Calculated properties

- alpha-quartz SiO2 in P3221, (0001) surface, 5.5 Å film: Vashishta (force field) E_surf 0.36 J/m2; vs experimental value: SiO2 (quartz, P3121): mean surface energy = 0.78 J/m² (powder)